HISS+SOC run on Ir2CoAl4 (R-3m, #166), (0001) surface plane, 6.6 Å thick (remark: doubtful) finished: WF = 4.49 eV
r²SCAN+rVV10 run on TiNiCuAl (F-43m, #216), (1 1 0) surface plane, 4.2 Å thick finished: WF = 4.53 eV
r²SCAN run on UCuGa (P63/mmc), (11-20) surface, 9.1 Å film finished: WF = 3.85 eV
r²SCAN run on Sc6Si2C (Fm-3m), (111) surface, 15.0 Å film finished: WF = 3.69 eV
HSEsol+SOC run on Y2PtSi (P21/m, #11), (0 0 1) surface plane, 14.6 Å thick finished: WF = 2.32 eV
r²SCAN run on Cr2O3, (010)-cut slab, thickness of about 8 Å, with substitution of the outermost Cr by Mn finished: WF = 4.55 eV
GGA-PBEsol run on La2PtPd2 (Immm, #71), (0 1 0) surface plane, 13.3 Å thick finished: WF = 3.60 eV
r²SCAN run on Ag2SbF8 (C2/m, #12), (1 0 0) surface plane, 10.0 Å thick finished: WF = 7.08 eV
optB88-vdW run on Ta2CN (P-6m2, #187), (11-20) surface plane, 4.5 Å thick finished: WF = 4.45 eV
HSE06 run on Sc2AlSi2 (P4/mbm), (100) surface, 9.8 Å film finished: WF = 3.51 eV
SG4 run on Hf5TaRu6 (Immm), (001) surface, 13.6 Å film finished: WF = 4.23 eV
r²SCAN run on ZnIn8, (100)-cut slab, t_film ≈ 10 Å, surface ∥ parent {110}_cubic finished: WF = 3.88 eV
GGA-PBEsol run on Sr4CaZn (P4/mmm, #123), (1 0 1) surface plane, 11.5 Å thick finished: WF = 2.59 eV
r²SCAN run on RhNiAl2 (Fm-3m, #225), (1 1 0) surface plane, 4.1 Å thick finished: WF = 4.83 eV
HSE06 run on La3Co3Bi (P63/m, #176), (0001) surface plane, 8.5 Å thick (remark: doubtful) finished: WF = 2.66 eV
r²SCAN+SOC run on HfRh3Ge2 (P63/mmc, #194), (10-10) surface plane, 7.3 Å thick finished: WF = 4.70 eV
vdW-DF-cx run on MgSc3In (Cmcm, #63), (0 0 1) surface plane, 7.0 Å thick finished: WF = 3.00 eV
HSE06 run on MnRh2Ga (Fm-3m, #225), (1 1 0) surface plane, 10.6 Å thick finished: WF = 4.55 eV
LDA run on Mg8Rh2Au (C2/m, #12), (0 0 1) surface plane, 18.5 Å thick finished: WF = 3.27 eV
GGA-PBEsol run on NiSn (P6/mmm), (10-10) surface, 10.6 Å film finished: WF = 4.53 eV
HSE06 run on VFeGa (I4mm, #107), (1 1 0) surface plane, 10.0 Å thick finished: WF = 4.60 eV
LDA run on CaTi2N3 (Immm, #71), (0 1 0) surface plane, 10.3 Å thick finished: WF = 2.97 eV
PBEsol+D3(BJ) run on In5S7 (C2/m), (110) surface, 3.6 Å film finished: WF = 4.88 eV
r²SCAN run on NiCuAl2 (P4/mmm, #123), (1 1 0) surface plane, 4.1 Å thick finished: WF = 4.81 eV